A surface As atom (bonded to 3 Ga, and to Ta of the adsorbate; 0.1 Å below the adsorbate-free surface's top heavy atom) beside intact adsorbed Ta(NMe2)5 on clean GaAs(110) (θ = 0.74 nm⁻²) was studied in HSE06 ΔSCF on r2SCAN+rVV10 geometries (remark: its lab check passed, but had no case like this), where its As 3d5/2 BE shift from the substrate signal equals -0.29 eV.
Within HSE06 ΔSCF on r2SCAN+rVV10 geometries, a surface As atom (bonded to Ga and 2 In, and to Si of the adsorbate; 0.5 Å below the adsorbate-free surface's top heavy atom) beside reacted Si2Cl6 (split into Cl5Si2 (on As) and Cl (on Ga)) on clean In0.5Ga0.5As(110) (θ = 0.69 nm⁻²) (remark: its lab check passed, but had no case like this; the alloy is an ordered stand-in; other products may be lower) is found to have an As 3d5/2 BE shift from the substrate signal of 0.50 eV.